According to HSE06 at r2SCAN's lattice, the Si-C pair (Si(Al)–C(Al)) in α-Al2O3 (charge -1, C1 symmetry, local vibrational mode: the 2nd highest of 5) (remark: its lab check passed, but had no case like this) has a harmonic vibrational frequency of 1069 cm^-1.

According to r2SCAN+rVV10, Be on Cd's site in wurtzite CdS [P63mc] has a beryllium Bader net charge at a total defect charge of 0 of 1.68 e.